formula	space group	functional	remark	energy of mixing from Ba5SrO6 and Ba5SrS6 in the C2/m structure [meV/atom]
Ba5SrS4O2	C2/m	PBEsol	doubtful: the cell and its end members may not have kept one structure	89.55
Ba5SrSO5	Cm	r2SCAN	-	64.08